Computed values

ordered Ga0.75Al0.25As0.25P0.5Sb0.25 (space group Pmm2) by DFT-PBEsol -> mean distance from P to its 4 nearest neighbours 2.398 Å
ordered InSb0.125P0.125As0.75 (space group Cm) by DFT (r2SCAN) -> mean distance from P to its 4 nearest neighbours 2.594 Å, mean distance from Sb to its 4 nearest neighbours 2.776 Å
SbPO5 (space group C2/c) by DFT-PBE -> mean distance from P to its 4 nearest neighbours 1.559 Å
In2Ga2SbP3 (space group Fmm2) by DFT-PBEsol -> mean distance from P to its 4 nearest neighbours 2.472 Å
Al2B2P3N (space group Fmm2) by DFT-PBEsol -> mean distance from P to its 4 nearest neighbours 2.180 Å
GaAl2As2P (space group Cm) by DFT-PBE -> mean distance from P to its 4 nearest neighbours 2.400 Å, mean distance from As to its 4 nearest neighbours 2.475 Å
Ga6PN5 (space group Cm) by DFT-PBEsol -> mean distance from P to its 4 nearest neighbours 2.151 Å, mean distance from N to its 4 nearest neighbours 1.898 Å
ordered Au2PbAs0.5PSb0.5 (space group Cm) by DFT-PBEsol -> mean distance from P to its 4 nearest neighbours 2.352 Å, mean distance from As to its 4 nearest neighbours 2.383 Å
Ga3Al2As3P2 (space group Cm) by DFT (LDA) -> mean distance from P to its 4 nearest neighbours 2.357 Å, mean distance from As to its 4 nearest neighbours 2.428 Å
AsP2N5 (space group Cm) by DFT-PBEsol -> mean distance from P to its 4 nearest neighbours 1.692 Å, mean distance from As to its 4 nearest neighbours 1.849 Å
ordered In0.5Ga0.25Al0.25P (space group Cm) by DFT-PBEsol -> mean distance from P to its 4 nearest neighbours 2.454 Å
Ga3AsP2O12 (space group C2) by DFT (r2SCAN) -> mean distance from P to its 4 nearest neighbours 1.535 Å